Within r2SCAN, ordered Fe2CoSi0.5Ge0.5 [Pmn21] (2 + 2 superlattice) is found to have a density of 8.225 g/cm³, a mean distance to the nearest neighbour of 2.412 Å, a lattice constant a of 3.981 Å, a lattice constant b of 7.966 Å, a lattice constant c of 5.627 Å and a mean distance from Ge to its 8 nearest neighbours of 2.453 Å.

YScTa2Ir4Sb4 [Pm] (1 + 1 superlattice) was studied in PET-MAD-S 1.6 (machine-learned potential), where its volume equals 21.0 Å³ per atom.

Zr2Rh [I4/mmm] was studied in PBEsol+DMFT, where its largest lasting moment of a d shell in the paramagnet equals 0.071 μB, its largest instantaneous moment of a d shell equals 1.224 μB and its mass enhancement of the quasiparticles equals 1.047.

Within HSE12s, TaRu2In [Fm-3m] (remark: doubtful) is found to have a theoretical band gap of 0.42 eV.

ordered SrSi0.5Ge0.5O3 [Pmma] (2 + 2 superlattice) was studied in PBEsol, where its bulk modulus equals 199 GPa.

Y2SnGe [C2/m] (2 + 2 superlattice) was studied in PET-MAD-S 1.6 (machine-learned potential), where its formation energy equals -0.91 eV per atom.

rutile GeO2 [P42/mnm] was studied in PBEsol, where its onset of strong absorption (10 per μm) equals 4.205 eV, its reflectance at 589 nm equals 14.50 %, its refractive index at 589 nm equals 2.230, its extinction coefficient at 589 nm equals 0.010, its refractive index at 193 nm equals 2.329 and its extinction coefficient at 193 nm equals 0.517. Measurements on it find a refractive index of 2.05 (tetragonal, rutile).

A two-dimensional (2D) nanosheet of Mn2Ga2Se5 (two layers, parallel, Se over Ga) was studied in r2SCAN, where its work function equals 4.05 eV.

Within LDA, Co3Al [Fm-3m] is found to have a magnetic moment of 0.92 μB per atom.

Within PBEsol, TiCo2Cu [P4/mmm] is found to have a magnetic moment of 0.17 μB per atom.

RbCuC2 [P42/mmc] was studied in r2SCAN, where its formation energy equals 0.17 eV per atom.

Within rVV10, a two-dimensional (2D) nanosheet of VSe2H is found to have a theoretical smallest direct gap of 1.641 eV.